bare Ge(100), with buckled dimers (p(2×2)), reaction Sn(NMe2)4 → Sn(NMe2)3* + NMe2* (dissociative adsorption), 1.28 nm² cell by RPBE//r²SCAN+rVV10 (remark: not checked against measurements) -> reaction energy with the separated reactants as the zero of energy, to the product -1.34 eV, ΔE_rxn from the separated reactants to the product, at the most favourable site found -1.53 eV
amorphous multicomponent oxide with In, Ga and Zn cations in a mole ratio of 4:1:1, In atom (bonded to 6 O; 2.58 Å from the defect) at interstitial H (charge +1; as a hydroxyl; nearest metals In at 2.4 Å, In at 2.6 Å, In at 2.7 Å, Ga at 2.8 Å and Ga at 2.8 Å) by r2SCAN (remark: not checked against measurements; a learned potential made the glass; includes a lasting rearrangement of the glass; without the cell's charged background, about 0.2 eV higher per unit of positive charge; with the core hole its sign may differ) -> initial-state ΔBE(In 1s) vs. the In mean in the defect-free film -0.09 eV, initial-state In 1s core-level shift (CLS) from the same atom's binding energy in the pristine structure 0.09 eV
gaseous MoOClBr, name: bromochlorooxomolybdenum by G0W0@ωB97X-D3(BJ)//ωB97X-D3(BJ) (remark: not checked against measurements) -> ionization energy of occupied level 1, counted from the highest, degenerate levels grouped 9.4 eV, ionization energy of occupied level 2, counted from the highest, degenerate levels grouped 10.0 eV, ionization energy of occupied level 3, counted from the highest, degenerate levels grouped 11.3 eV, ionization energy of occupied level 4, counted from the highest, degenerate levels grouped 11.9 eV, ionization energy of occupied level 5, counted from the highest, degenerate levels grouped 12.2 eV, ionization energy of occupied level 6, counted from the highest, degenerate levels grouped 12.3 eV
S substituting for Ir at the Σ3 (112)[1-10] symmetric tilt grain boundary in CsCl-type IrAl, one solute atom per 0.88 nm² by RPBE (remark: not checked against measurements) -> energy change on moving the solute from a substitutional site in bulk IrAl to the most stable segregation site -0.97 eV
polar orthorhombic (Pca21) ZrO2 with Ga on 9.38% of the cation sites and V on 9.38% of the cation sites, stress-free, one quasi-random Zr26Ga3V3O64 cell by r²SCAN+rVV10 (remark: the polar phase is strongly distorted) -> O effective coordination number 2.9, mean bond length of oxygen atoms 2.058 angstrom
α-cristobalite SiO2(101) surface with 4.9 single silanol groups per nm², gain peak (mostly the antisymmetric C-H stretch of CH2 bonded to C and O) in the infrared difference spectrum (after less before, reacting groups only, field normal to the surface, 20 cm-1 line width) of the step O-HfCl3* + glycol → O-HfCl2(OCH2CH2OH)* + HCl (earlier: HfCl4 binds at O-H and loses Cl as HCl), 1.6 nm² cell by r²SCAN+rVV10 (remark: such values missed their lab check in r2SCAN+rVV10; the product may have lower forms) -> harm. freq. 3052 cm⁻¹
amorphous multicomponent oxide with In, Ga and Zn cations in a mole ratio of 1:3:6, O atom (bonded to 4 Zn; 2.94 Å from the defect) at interstitial H (charge -1; as H on metal; nearest metals Zn at 1.7 Å, Zn at 1.7 Å, Ga at 2.9 Å, Zn at 3.1 Å and Ga at 3.4 Å) by r2SCAN (remark: not checked against measurements; a learned potential made the glass; usually not the lowest form at this charge; without the cell's charged background, about 0.2 eV higher per unit of positive charge; with the core hole its sign may differ) -> initial-state ΔBE(O 1s) vs. the O mean in the defect-free film -0.30 eV, initial-state O 1s core-level shift (CLS) from the same atom's binding energy in the pristine structure 0.07 eV
titanium disilicide (space group Fddd), free-standing (010) slab, 0.62 nm thick,, with a the shortest axis and c the longest, 9 atomic layers, both faces Si-terminated and cut 0.72 Å above the next Ti layer, with 4.9 O atoms/nm² adsorbed in an ordered layer on the top face, 300 K, current along [100], by projection on atomic spheres by r2SCAN (remark: very sensitive to the Fermi level) -> relative contribution of atomic layer 6 from the top (silicon) to the ballistic conductance 3.2 %, relative contribution of atomic layer 7 from the top (silicon) to the ballistic conductance 4.3 %, relative contribution of atomic layer 8 from the top (titanium) to the ballistic conductance 45.0 %, relative contribution of atomic layer 9 from the top (silicon) to the ballistic conductance 5.6 %
reaction Ni(acac)2(g) + 21/5 chd(g) → Ni(s) + 21/5 C6H6(g) + 3 C2H4(g) + 4 CO(g) + 26/5 H2(g), acac: acetylacetonate, chd: 1,3-cyclohexadiene by r²SCAN+rVV10//rev-vdW-DF2 (remark: this method missed its lab check, putting depositions too far uphill) -> reaction energy (electronic) 7.18 eV, free energy of reaction, ΔGr, at 200 °C and a partial pressure of 1 bar for each gas -1.84 eV, free energy of reaction, ΔGr, at 300 °C and a partial pressure of 1 bar for each gas -3.39 eV, free energy of reaction, ΔGr, at 400 °C and a partial pressure of 1 bar for each gas -4.95 eV
distorted, bare (100) slab of cubic TaN, surface N atom (bonded to 5 Ta, and to W of the adsorbate; 0.6 Å below the adsorbate-free surface's top heavy atom) beside intact adsorbed WCl5, coverage 0.65 per nm² by r²SCAN ΔSCF on r²SCAN+rVV10 geometries (remark: its lab check passed, but had no case like this; the thin slab distorts; the surface is metastable, as it has a lower form; the slab is probably too thin, so it may be 0.4 eV off) -> N 1s binding energy (referenced to the Fermi level, calibrated to one measured line) 397.97 eV, ΔBE(N 1s) vs. the substrate peak -0.45 eV, initial-state component of the N 1s binding energy shift with respect to the substrate line -0.50 eV, relaxation contribution to the N 1s chemical shift with respect to the substrate peak 0.05 eV
solid Ag2(C10H19N2)2 (C10H19N2 has SMILES CC(C)(C)N=C1CCC(C)(C)[N-]1), molecular crystal, space group P21/c, 2 formula units per primitive cell by rev-vdW-DF2 (remark: this method missed its lab check on differences between like compounds; melting and decomposition are ignored; this method overstates metal-organics' vapor pressures, on average over tenfold; a very soft mode may overstate the entropy and pressure; this functional's sublimation energies depend on the pseudopotentials) -> log10 vapour pressure (Pa) at 25 °C -9.7, log10 vapour pressure (Pa) at 200 °C 0.4, log10 vapour pressure (Pa) at 250 °C 2.0, log10 vapour pressure (Pa) at 300 °C 3.4, T_sub at a vapor pressure of 1 Torr 526 K
BaTiO3-based perovskite alloy with 4 Ca on the Ba sublattice and 4 Zr on the Ti sublattice per 8 formula units, one quasi-random cell, stress-free, space group P1, pseudocubic axes a ≤ b ≤ c by r²SCAN+rVV10 (remark: not checked against measurements) -> length of lattice vector a 3.981 angstrom, lattice parameter b 4.014 angstrom, unit cell parameter c 4.083 angstrom, volume per f.u. 65.25 Å³
gas-phase ligand exchange Rh(Me-amd)(CO)2 + Zn(C2H5)2 → Rh(C2H5)(CO)2 + Zn(Me-amd)(C2H5), Me-amd: N,N'-dimethylacetamidinate by ωB97M-V//ωB97X-D3(BJ) (remark: not checked against measurements; the saddle lies below the separated products) -> activation enthalpy ΔH‡ at 298 K for the singlet pathway from isolated reactants -5.0 kJ/mol
gas-phase abstraction by NH2 from Co(acetylacetonate)2, giving Co(CH3C(O)CHC(CH2)O)(acetylacetonate) + NH3, acac: acetylacetonate by ωB97X-D3(BJ) -> internuclear separation of the reacting C–H bond in the first reactant 1.10 angstrom, Mayer's bond order for the reacting carbon-hydrogen bond in the first-listed reactant 0.95, Hirshfeld charge q_Co in reactant 1 0.43 e, Hirshfeld atomic charge of the carbon at the reaction centre in the first reactant -0.12 e
gas-phase conversion of B(CH3)2(OH) to B(CH3)(OH)2 via protonolysis by H2O with release of CH4 by PW6B95-D3(BJ)//ωB97X-D3(BJ) -> ΔH of reaction at 298 K -134.5 kJ/mol
TS4 for the aqueous cleavage of the Si-O bond in the SiF3-OSiH3 cluster model of SiO2 by H3PO4, 6 further explicit waters, etchant at 1 mol/L, associative path; at this point: Si-O breaks by ωB97M-V/SMD//B3LYP-D4 -> Wiberg bond index of the Si–O bond to the leaving group 0.07, IAO net charge q(Si) of the central atom 1.99 e, IAO partial charge of the leaving oxygen atom -0.88 e
beta-gallium(III) oxide (space group C2/m), nearest-neighbor Mg_Ga–Al_Ga pair, charge 0, spin 1/2, on the Ga site with 6 O at a mean 2.00 Å and the Ga site with 6 O at a mean 2.00 Å, about C1 symmetry, nucleus: Ga with 4 O at 1.81 to 1.93 Å, 1.93 Å from the atom with the most spin by HSE06 (remark: the isotropic part lacks core polarization) -> gallium-69 contact hyperfine constant -72.9 MHz, ⁶⁹Ga anisotropic hyperfine parameter b (A∥ = a + 2b) 2.10 MHz
atomic fluorine (one atom) on free-standing perfect graphene by rev-vdW-DF2 on r²SCAN+rVV10 geometries (remark: barely checked against measurements) -> BE at the most stable site (vs. gas-phase atom, positive if bound) 1.89 eV, deepest-site binding energy relative to ½ F2 (negative if favourable) -0.71 eV
amorphous Si2N2O with 1.7 NH2, 3.4 OH and 3.4 NH per nm², etch step (*NH)2(*O)Si(OH) + HF(g) + H2O(g) → (*NH)2SiF(OH) + *OH + H2O(g) (HF breaking the Si-O back bond, with H2O as the proton's relay), at the Si that starts bonded to O at 1.62, O at 1.66, N at 1.70 and N at 1.73 Å, whose 1.66 Å bond breaks, 1.18 nm² cell by transition-state theory on rev-vdW-DF2//r²SCAN+rVV10 (remark: r2SCAN+rVV10 missed its lab check on barriers; a lower path may exist; its edge-sharing tetrahedra may be unusually reactive; one patch of a glass that a learned potential made; one site of one small amorphous model; the surface is metastable, as it has a lower form) -> log10 of the rate constant in s⁻¹ for passage from the adsorbed state through the TS at 25 °C -27.5, log10 of the rate constant in s⁻¹ for passage from the adsorbed state through the TS at 250 °C -10.7, log10 of the rate constant in s⁻¹ for passage from the adsorbed state through the TS at 600 °C -1.8
abstraction RhH(PF3)4(g) + OH(g) → Rh(PF3)4(g) + H2O(g) by PBE0-D3(BJ)//ωB97X-D3(BJ) (remark: the same calculation in ωB97M-V missed its lab check on transition metals' reaction enthalpies) -> ΔH of reaction at 298 K -169.3 kJ/mol
ordered Hf0.5Zr0.5O2 (space group Pc), nearest-neighbor W_Hf–Al_Zr pair, polar orthorhombic phase, Hf and Zr in alternate (001) planes, charge -3, spin 1, about C1 symmetry, nucleus: Zr with 7 O at 2.04 to 2.29 Å, 3.44 Å from the atom with the most spin by PBEsol on HSE06 geometries (remark: hardly checked against measurements for such a metal; the isotropic part lacks core polarization) -> ⁹¹Zr dipolar hyperfine term T (A∥ = a_iso + 2T) 0.54 MHz
m-zirconium dioxide, nearest-neighbor V_O–Nb_Zr pair, charge -1, spin 1, on the O site with 4 Zr at a mean 2.21 Å, about C1 symmetry, nucleus: O with 3 Zr at 2.05 to 2.15 Å, 3.58 Å from the atom with the most spin by PBEsol on HSE06 geometries -> isotropic ¹⁷O HFCC -2.56 MHz, anisotropic part b of the ¹⁷O hyperfine interaction (A∥ = a_iso + 2b) -1.55 MHz, ¹⁷O NQCC -0.58 MHz, Voronoi spin population of the atom 0.034 electrons
Ta2C (space group P-3m1), Os migration by the vacancy mechanism, on Ta's site, paired with a vacancy of Ta, rich limits set by the pure elements or spontaneous vacancies, ignoring other compounds by optB86b-vdW on r²SCAN geometries (remark: the same calculation in r2SCAN missed its lab check; diffusion in real samples may be far faster) -> Ta-rich activation energy for diffusion via equilibrium vacancies 8.27 eV, C-rich activation energy for diffusion via equilibrium vacancies 7.27 eV
the gas-phase insertion ZrCl4 + SiHCl → Zr(SiHCl2)Cl3 by PBE0-D3(BJ)//ωB97X-D3(BJ) (remark: the same calculation in ωB97M-V missed its lab check on transition metals' reaction enthalpies; the bond is only partly broken in the product) -> ΔH of reaction at 298 K -108.0 kJ/mol
[Mn(C2H8N2)2(H2O)2]²⁺(aq), octahedral, sextet, ligand bound by 4 amine N; ligand, in any protonation state: ethylenediamine by B3LYP-D4/C-PCM with 12 explicit outer waters -> Mn–N(ligand amine) distance (mean) 2.279 angstrom, d_avg(Mn–OH₂) 2.257 angstrom, no. of H-bonds donated to outer H₂O 6, total number of HBs accepted from the outer solvating waters 2
a-In-Zn-O (cation ratio In:Zn = 5:1), In atom (neighbours O at 2.06, 2.14, 2.18 and 2.24 Å; nearest metal In at 3.29 Å; 1.95 Å from the defect) with the most spin in its sphere at an O vacancy with one H 2.5 Å away (charge 0; as H on metal; the missing O was bonded to 3 In and 1 Zn; the metals nearest to the vacant site are In at 2.0 Å, In at 2.4 Å, In at 2.5 Å, In at 2.5 Å and Zn at 3.7 Å) by LAK on r²SCAN geometries (remark: a learned potential made the glass; it may ionize in a larger cell; this form is never the stable one in HSE06) -> site-projected s spin magnetisation (PAW sphere) 0.119 electrons, p-orbital spin population in the atom's PAW sphere 0.092 electrons, d-orbital spin population in the atom's PAW sphere 0.000 electrons
HI* dissociation into H* and I* on CO-covered Ir(111) (CO coverage 7.8 nm⁻²), 1.03 nm² cell by rev-vdW-DF2 (remark: the layer rearranges into a higher form than its reference, and a lower one may exist; the saddle is mainly another motion than the bond's breaking) -> TS I···H distance (bond cleavage) 1.69 angstrom, imaginary frequency of the transition state (magnitude, rigid slab) 392 cm⁻¹, net Bader charge of the adsorbate at the transition state 0.35 e, E_ZPE(TS) − E_ZPE(IS) -0.02 eV
α-aluminum oxide (space group R-3c), Hg_Al defect, charge 0, spin 1/2, about C1 symmetry, nucleus: O with 3 Al at 1.82 to 1.94 Å and 1 Hg at 2.08 Å, 3.0 Å from the atom with the most spin by PBEsol on HSE06 geometries (remark: the sign means little, as η is near 1) -> ¹⁷O NQCC -2.62 MHz
reaction in which peracetic acid oxidizes the Ge–Si bond of the SiGe model cluster Ge(OH)F2–SiH3 in water, 3 further explicit waters, etchant at 1 mol/L, an alternative to the lowest path found, multistep oxidation by LC-ωPBE-D3(BJ)/SMD//B3LYP-D4 (remark: this method missed its lab check; rough, as a constrained structure stands in for a saddle; ωB97M-V's barriers for Ge and SiGe are far above those from measured etch rates) -> Δ‡G at 25 °C (greatest increase from the reactants or any preceding local minimum) 74.1 kJ/mol
ordered In0.5Al0.5P (space group P-4m2), Na_In defect by r²SCAN with HSE06 band edges -> ZPL position for electron capture by a center of charge -1 1.29 eV, Franck–Condon shift for electron capture at charge -1 0.19 eV, mean phonon energy Eph for capture of an electron by the -1 charge state 35 meV, HR factor S, lower limit (e⁻ capture, charge state -1) 5.5, classical barrier for electron capture by multiphonon emission at a center of charge -1 1.55 eV, luminescence band width at 300 K for capture of an electron by the defect with charge -1 0.25 eV
gas-phase dissociative electron attachment e⁻ + AsMe2(tBu) → AsMe(tBu) + CH3⁻ by r²SCAN-D4//ωB97X-D3(BJ) (remark: not checked against measurements) -> reaction threshold energy from thermochemistry at 0 K 2.65 eV
bare rutile GeO2(110), ordered monolayer of the thiol C8H18S (R-SH → RS* + H*, R = octyl, H* on a surface anion), 3.74 molecules per nm², 2 per cell by optB88-vdW on rev-vdW-DF2 geometries (remark: not checked against measurements; sensitive to the slab's thickness) -> per-molecule reaction energy ΔEr (from the uncoated surface and gaseous reactant, ΔEr < 0 favorable) -2.12 eV